Computed values

Within r2SCAN meta-GGA, the (110) surface of rock-salt GaTe (Fm-3m) (4.1 Å film) is found to have an average distance from each atom to its closest neighbor of 2.748 Å, a height difference between the highest and lowest nuclei in the film of 2.685 Å and a min. internuclear distance of 2.748 Å.
Within HSE06 hybrid DFT, a substitutional Nb impurity at the Ta site (site 1 of 3) in a sheet of Ta5S8 (1 in every 10 substituted) is found to have a calculated energy of the lowest unoccupied state relative to the highest occupied state of 0.000 eV.
A neutral Al monovacancy (site 3 of 3) in SrAl12 (I4/mmm, #139) (52-atom supercell, Al-rich conditions) was studied in PET-OMAD-S (machine-learned potential), where its defect formation enthalpy ΔH_f equals 0.56 eV.
Al2PN (010) (Cm, #8) (15.6 Å thick film) was studied in PBEsol+D3, where its electron affinity χ equals 3.13 eV.
A neutral Pt-on-Ir antisite in Ir2Co2PtAl5 (C2/m) (30-atom cell) was studied in r2SCAN meta-GGA, where its DOS within ~0.4 eV of E_F equals 0.346 states/eV per atom.
MoSn2O6 (P42/mnm, #136) was studied in MACE-MPA-0 (machine-learned potential), where its bulk modulus B equals 185 GPa.
A neutral Tl monovacancy (next to 3 Cl and 1 S) in Tl3SCl (C2/m, #12) (30-site supercell) was studied in r2SCAN+rVV10, where its average nearest-neighbor outward relaxation at the defect site equals 0.131 Å and its largest atomic shift in the host crystal equals 0.364 Å.
A substitutional As impurity at the P site in Ba2ScP2 (C2/c, #15) (1 in every 12 substituted) was studied in r2SCAN meta-GGA, where its energy of substitution equals -0.07 eV.